Simulation summary

compound; system; functional; result
intermediate in the aqueous cleavage of the Ti-N bond of Ti(OOH)(OH)2-NHTi(OH)3 (a cluster model of titanium nitride in peroxide) by HF; "3 further explicit waters, etchant at 1 mol/L, a path on which the metal first binds the new group; at this point: with the bond whole and a new group other than water on the metal"; ωB97M-V/SMD//B3LYP-D4; "WBI of the Ti–N bond to the leaving group 0.46; charge of the central Ti in Knizia's intrinsic atomic orbital scheme 1.51 e; q_IAO(leaving N) -0.94 e; Ti-F WBO (newly formed bond) 0.71"
second transition state in the aqueous cleavage of the Ti-N bond of Ti(OH)3-NHTi(OH)3 (a cluster model of the oxidised surface of a nitride of Ti) by two HF; "3 further explicit waters, etchant at 1 mol/L, its parts already together, a path on which the metal first binds the new group; at this point: Ti-F forms"; ωB97M-V/SMD//B3LYP-D4; "WBI of the Ti–N bond to the leaving group 0.49; charge of the central Ti in Knizia's intrinsic atomic orbital scheme 1.43 e; q_IAO(leaving N) -0.93 e; WBI of the forming Ti–F bond 0.06"
intermediate in the aqueous cleavage of the Ti-N bond of Ti(OH)3-NHTi(OH)3 (a cluster model of the oxidised surface of a nitride of Ti) by HBr; "3 further explicit waters, etchant at 1 mol/L, its parts already together, a path on which the metal first binds the new group; at this point: with the bond whole and a new group other than water on the metal"; ωB97M-V/SMD//B3LYP-D4; "WBI of the Ti–N bond to the leaving group 0.44; charge of the central Ti in Knizia's intrinsic atomic orbital scheme 1.30 e; q_IAO(leaving N) -0.93 e; Ti-Br WBO (newly formed bond) 0.59"
third intermediate in the aqueous cleavage of the Ti-N bond of Ti(OH)3-NHTi(OH)3 (a cluster model of the oxidised surface of a nitride of Ti) by H2O2 (keeping its O-O bond); "3 further explicit waters, etchant at 1 mol/L, a path on which the metal first binds the new group; at this point: with the bond whole and a new group other than water on the metal"; ωB97M-V/SMD//B3LYP-D4; "WBI of the Ti–N bond to the leaving group 0.45; charge of the central Ti in Knizia's intrinsic atomic orbital scheme 1.42 e; q_IAO(leaving N) -0.92 e"